Simulation summary

According to vdW-DF3-opt2, Li₂BaCaAs₂ (space group P3̄m1, no. 164) has a bulk elastic modulus of 43 GPa.
At the HSE12s level, Nb₂Mo₃Al (space group R3̄m, no. 166) shows an atomic volume of 16.4 A^3/atom.
At the r²SCAN+D4 level, BaMg₄O₅ (space group C2/m, no. 12) shows an average electron effective mass of 1.40 m₀.
According to vdW-DF3-opt1, TaO (space group R3̄m, no. 166) (at 4 GPa) has a DOS near E_F (about ±0.2 eV) of 0.418 states/eV per atom and an average v_F of 7.939 10⁵ m/s.
At the rMS-RPBEl level, HgAs2 (space group Fmmm) shows a formation energy of 0.25 eV per atom.
According to r²SCAN+D3(BJ)-ATM+SOC, rock-salt HfN (space group Fm3̄m, no. 225) (+1% biaxial strain in the (111) plane) has an in-plane ρλ product of 6.873 10⁻¹⁶ Ω m², an out-of-plane (c-axis) ρλ product of 6.951 10⁻¹⁶ Ω m², an E(ε) − E(0) of 3.472 meV atom⁻¹ and a mean in-plane stress (negative in compression) of 4.760 GPa.
According to r²SCAN, TaW₄ (space group R3̄m, no. 166) (+1% biaxial strain in the (11-20) plane) (remark: without LO-TO splitting) has a maximum zone-center phonon frequency (no LO-TO splitting) of 203 cm^-1.
At the r²SCAN+D3(BJ) level, NbW3S2Se6 (space group P3m1) (remark: without LO-TO splitting) shows a maximum zone-center phonon frequency (no LO-TO splitting) of 412 cm^-1.